MgZn₂O₃ (P3m1) (under biaxial strain of +3% in the (0001) plane) was studied in rigid-ion Morse (force field), where its strain energy per atom equals 15.37 meV/atom and its mean in-plane stress (negative in compression) equals 6.758 GPa.
Within PBEsol, MgAuZn₂Se₄ (I4̄2m) (remark: doubtful: the cell is unstable against strain in DFT) is found to have an elastic stiffness c11 of 50.26 GPa, an elastic stiffness c12 of 66.56 GPa, an elastic stiffness c13 of 56.25 GPa, an elastic stiffness c33 of 87.00 GPa and an elastic stiffness c44 of 20.00 GPa.